Computed values

- TlCdRhCl₆ (P312, no. 149), (101̄0) biaxial strain, ε∥ = +1%, ε⊥ = 0: SCAN+rVV10 E(ε) − E(0) 0.438 meV per atom, avg. in-plane stress (+ = tension) 0.568 GPa